Simulation summary

Task: estimate the r2SCAN result for the (110) surface of NbRh2Al3 (space group P4/mmm) (8.3 Å film).
Answer: electron work function 4.5 eV

Task: estimate the HSE06 result for Nb10Ti (001) (space group C2/m) (6.2-Å-thick slab).
Answer: electron work function 3.7 eV

Task: estimate the r²SCAN+rVV10 result for L12 NbRh3 (311) (3.5-Å-thick slab).
Answer: electron work function 4.4 eV

Q: What does HSE12s give for a (100) slab of NiRh4Zn (ca. 13 Å thick, in the ordered crystal's own setting)?
A: The electron work function is 4.8 eV.

Q: What does PBEsol give for AlCoTi (10-10) (space group P-62m) (19.9-Å-thick slab)?
A: The electron work function is 4.4 eV.

Task: estimate the HSE06 result for a (110) slab of MoP (≈8-Å-thick layer).
Answer: electron work function 4.4 eV

Task: estimate the MS2 result for a substitutional In impurity at the Pt site (next to 3 Se and 3 Te) in a sheet of Pt3Se4Te2 (1 out of 9) (remark: doubtful).
Answer: electron work function 5.1 eV

Q: What does PBEsol give for a (110) film of CrMnIrSi (about 8 Å thick, with Ti for the outermost Cr) (remark: doubtful)?
A: The electron work function is 4.4 eV.

Q: What does r2SCAN give for the (010) surface of In2Au2Sn (space group P21/m) (4.7 Å film)?
A: The electron work function is 4.3 eV.

Q: What does r2SCAN give for Nb10Ta (110) (space group C2/m) (9.6-Å-thick slab)?
A: The electron work function is 3.5 eV.

Q: What does v2-sregTM give for AuCu2Mg3Y3 (10-10) (space group P-62m) (19.2-Å-thick slab)?
A: The electron work function is 3.2 eV.

Task: estimate the LDA result for a (11-20) film of Sc4InAl (about 7 Å thick, with Cd for the outermost Al).
Answer: electron work function 4.0 eV